First-principles data

vdW-DF2 run on SrLaAu4Sn4 (P4mm), 1 + 1 superlattice (remark: doubtful: it includes the strain energy of another functional's geometry) finished: energy of formation = -0.34 eV per atom
HSE06 hybrid DFT run on NbAs (I41md, no. 109) finished: energy of formation = -0.87 eV per atom
DFT (PBEsol) run on TaTiRu2 (Pmma, no. 51), 1 + 1 superlattice finished: energy of formation = -0.23 eV per atom
rSCAN run on InHS (P-1) (remark: doubtful: it includes the strain energy of another functional's geometry) finished: energy of formation = -0.48 eV per atom
RPA@r2SCAN run on Sr2FeCuO4 (Amm2, no. 38), 1 + 1 superlattice finished: energy of formation = -2.07 eV per atom
PET-OMat-S (machine-learned potential) run on HgInGaS4 (P2, no. 3), 2 + 2 superlattice finished: energy of formation = -0.50 eV per atom
DFT (PBEsol) run on Ba3PtPd8 (R-3m, no. 166) finished: energy of formation = -0.50 eV per atom
DFT (PBEsol) run on PdAuSn8 (P2/c, no. 13), 2 + 2 superlattice finished: energy of formation = -0.22 eV per atom
r2SCAN+SOC run on Ti6AlSn (P-6m2, no. 187), 1 + 1 superlattice (remark: doubtful: it includes the strain energy of another functional's geometry) finished: energy of formation = -0.31 eV per atom
r2SCAN+D3(BJ) run on NiTe, freestanding sheet finished: energy of formation = -0.04 eV per atom
r2SCAN+rVV10 run on MnOF2 (P4/mmm, no. 123) (remark: doubtful: it includes the strain energy of another functional's geometry) finished: energy of formation = -2.22 eV per atom
r2SCAN meta-GGA run on ordered Mo0.5W0.5IrCo2 (Cm, no. 8), 2 + 2 superlattice finished: energy of formation = -0.08 eV per atom